Nb3In [Pm-3n], Zn substituting for Nb, 1 in 24 / r2SCAN meta-GGA / density of states within about 0.4 eV of the Fermi level 1.010 states/eV per atom